We ran PBE on the PtCo₂Si₆ (0 0 1) surface (space group Immm, orthorhombic) (5.7 Å film) (remark: doubtful: it includes the strain energy of another functional's geometry) and found that its surface energy is 1.7 J/m².

When the Cd₂MgSe₃ (1 0 0) surface (space group I4̄m2, tetragonal) (10.7 Å film) is calculated with PBE+D3(BJ) (remark: doubtful: it includes the strain energy of another functional's geometry), the surface energy is 0.5 J/m².

We ran r2SCAN on the TaMo₂ (1 0 0) surface (space group Fmmm, orthorhombic) (4.8 Å film) and found that its surface energy is 3.5 J/m².

We ran MACE-MPA-0 (machine-learned potential) on the Cd₃SeTe₂ (1 0 0) surface (space group Imm2, orthorhombic) (6.8 Å film) and found that its surface energy is 0.2 J/m².

When the orthorhombic PdGe (0 0 1) surface (6.3 Å film) is calculated with PET-OMAD-S (machine-learned potential), the surface energy is 1.3 J/m².

We ran r2SCAN on the AgCu₂Al₃ (1 0 0) surface (space group C2, monoclinic) (9.1 Å film) (remark: doubtful: it includes the strain energy of another functional's geometry) and found that its surface energy is 0.6 J/m².

When the (001) surface of CdSe2O5 (space group C2/c) (7.8 Å film) is calculated with PBEsol, the surface energy is 0.2 J/m².

When the (110) surface of B2 CoFe (space group Pm-3m) (11.9 Å film) is calculated with LDA (remark: doubtful: it includes the strain energy of another functional's geometry), the surface energy is 3.0 J/m².

When the (110) surface of TiCoCuAl (space group P4mm) (4.0 Å film) is calculated with r²SCAN+rVV10 (remark: doubtful: it includes the strain energy of another functional's geometry), the surface energy is 2.0 J/m².

We ran PBE on the Ga₃P₂As (1 1 0) surface (space group Cmc2₁, orthorhombic) (7.6 Å film) and found that its surface energy is 0.6 J/m².

When the InAl₄ (1 1 0) surface (space group I4/mmm, tetragonal) (8.5 Å film) is calculated with PBE, the surface energy is 0.6 J/m².

When the fluorite-type NiSi₂ (1 1 1) surface (15.6 Å film) is calculated with PBEsol, the surface energy is 1.2 J/m².

We ran r2SCAN on the TiCoSi (1 0 0) surface (space group Pnma, orthorhombic) (12.1 Å film) (remark: doubtful: it includes the strain energy of another functional's geometry) and found that its surface energy is 2.8 J/m².

We ran PBE on the TiNbO₄ (1 0 0) surface (space group I4̄m2, tetragonal) (7.8 Å film) (remark: doubtful: it includes the strain energy of another functional's geometry) and found that its surface energy is 0.5 J/m².

We ran r2SCAN on the (110) surface of PtNiZn2 (space group Pmmm) (8.6 Å film) (remark: doubtful: it includes the strain energy of another functional's geometry) and found that its surface energy is 1.5 J/m².

Experiment gives Pt (Fm-3m) a mean surface energy of 2.28 J/m² (at the melting point). We ran PBEsol on the Pt (1 1 0) surface (space group Fm3̄m, cubic) (6.9 Å film) and found that its surface energy is 2.3 J/m².